DFT results

| formula | symmetry | case | method | remark | result |
|---|---|---|---|---|---|
| monoclinic HfO2 | No. 14 | Mo_i center, net spin 1 μB at charge +5 and 2 μB at charge +4 | HISS | the spin is unsure; an unsure charge correction; the host also self-traps holes; such barriers missed their lab check, and real ones can be far lower | classical capture barrier from the configuration-coordinate curves (hole capture at charge +4) 0.08 eV; Marcus capture barrier (hole capture at charge +4) 0.07 eV |
| InGaZnO4 | No. 10 | V_O center, with its cations ordered, on the O site with 1 Ga + 3 In neighbours at a mean 2.15 Å, net spin 0 μB at charge +2 and 1 μB at charge +1, in a metastable form at charge +1 | DD-r²SCAN | one charge is never the lowest (negative U); such barriers missed their lab check, and real ones can be far lower | classical capture barrier from the configuration-coordinate curves (hole capture at charge +1) 1.40 eV |